First-principles data

Formula & Case & Functional & Remark & Thermochemical threshold energy at 0 K [eV] \\
\hline
gas-phase dissociative ionization e⁻ + SiHMeCl → SiMeCl + H⁺ + 2 e⁻ & - & CCSD(T)//ωB97X-D3(BJ) & not checked against measurements & 16.01 \\
the gas-phase dissociative electron attachment e⁻ + MoO2F2 → MoOF2 + O⁻ & - & ωB97M-V//ωB97X-D3(BJ) & not checked against measurements; unsure, as CCSD(T) disagrees & 4.60 \\
gas-phase dissociative electron attachment e⁻ + HiPr-amd → (CH3)2CHNC(CH3)NH⁻ + iPr & parent molecule: N,N'-diisopropylacetamidine & ωB97M-V//ωB97X-D3(BJ) & not checked against measurements & 1.43 \\
electron-induced heterolytic cleavage CH3Br → CH2Br⁺ + H⁻ in the gas phase & - & PBE0-D3(BJ)//ωB97X-D3(BJ) & not checked against measurements & 12.24 \\
gas-phase dissociative ionization e⁻ + La(vinyl)Cl2 → La(vinyl)Cl + Cl⁺ + 2 e⁻ & - & B2GP-PLYP-D3(BJ)//ωB97X-D3(BJ) & not checked against measurements & 18.23 \\
the gas-phase ion-pair formation e⁻ + MoF5(SH) → MoF5⁻ + SH⁺ + e⁻ & - & B2GP-PLYP-D3(BJ)//ωB97X-D3(BJ) & not checked against measurements & 8.51 \\
Y⁺ + OH + 2e⁻ product channel in the electron ionization of gas-phase Y(OH) & - & r²SCAN-D4//ωB97X-D3(BJ) & not checked against measurements; a ground state's spin is unsure & 11.44 \\
gas-phase dissociative electron attachment e⁻ + Mo(O)Et → MoO⁻ + C2H5 & - & ωB97M-V//ωB97X-D3(BJ) & not checked against measurements; a ground state's spin is unsure & 1.52 \\
gas-phase dissociative ionization e⁻ + SeMe(SH) → Se(SH)⁺ + CH3 + 2 e⁻ & - & r²SCAN-D4//ωB97X-D3(BJ) & not checked against measurements; a ground state's spin is unsure & 11.18 \\
gas-phase ion-pair formation e⁻ + ZrCp(OH) → Zr(OH)⁺ + Cp⁻ + e⁻ & - & ωB97M-V//ωB97X-D3(BJ) & not checked against measurements & 8.91 \\
gas-phase dissociative electron attachment e⁻ + Se(NEtMe)(OH) → Se(NEtMe) + OH⁻ & - & PBE0-D3(BJ)//ωB97X-D3(BJ) & not checked against measurements & 0.91 \\
the gas-phase dissociative ionization e⁻ + GeH2Me → GeH2 + CH3⁺ + 2 e⁻ & - & r²SCAN-D4//ωB97X-D3(BJ) & not checked against measurements & 12.34 \\